SiH<sub>3</sub>SiH(ads) → SiH<sub>3</sub>(ads) + SiH(ads) on TaSi<sub>2</sub>(10-12) with Si termination was studied in rev-vdW-DF2, where its Si-Si distance in the transition state (breaking bond) equals 3.70 Å, its magnitude of the transition state's imaginary frequency (rigid slab) equals 107 cm-1, its net Bader charge on the adsorbate in the transition state equals -0.28 e and its zero-point correction to the forward barrier equals 0.03 eV. Within RPBE ΔSCF on r2SCAN+rVV10 geometries, a Cl atom (bonded to Si and Co of the surface; one of 2 alike) of reacted SiCl4 (split into Cl2Si (on Co) and 2 × Cl (on Co and Si)) on clean Si-Co-Si trilayer-terminated CoSi<sub>2</sub>(111) (adsorption density 0.91 nm⁻²) (remark: not checked against measurements; other products may be lower) is found to have a core-level Cl 2p3/2 binding-energy shift (relative to Cl bonded to Si in gaseous SiCl4, after adding the adsorbate-free surface's work function) of -2.78 eV. The Sn interstitial (Sn<sub>i</sub>) in hafnon (HfSiO<sub>4</sub>) (at the lowest point of the migration energy curve) was studied in HSE06 hybrid DFT (remark: a rival form or path lies close; not checked against measurements), where its lowest principal value of the elastic dipole (positive if it expands the crystal) (charge +4, Fermi level at the valence band top) equals 20.0 eV, its middle principal value of the elastic dipole (positive if it expands the crystal) (charge +4, Fermi level at the valence band top) equals 29.8 eV and its highest principal value of the elastic dipole (positive if it expands the crystal) (charge +4, Fermi level at the valence band top) equals 37.0 eV. Within ωB97X-D3(BJ), the transition state of the gas-phase ligand exchange Pt(MeCp)(CH3)3 + Al(CH3)2Cl → Pt(MeCp)(CH3)2Cl + Al(CH3)3 (S = 0 pathway, step 1 of 2) is found to have a Pt-C distance (bond that the reaction breaks) of 2.10 Å, a Pt-C Mayer bond order (bond that the reaction breaks) of 0.73, a Al-Cl distance (bond that the reaction breaks) of 2.17 Å, a Al-Cl Mayer bond order (bond that the reaction breaks) of 0.92, a Pt-Cl distance (bond that the reaction forms) of 2.86 Å and a Pt-Cl Mayer bond order (bond that the reaction forms) of 0.21.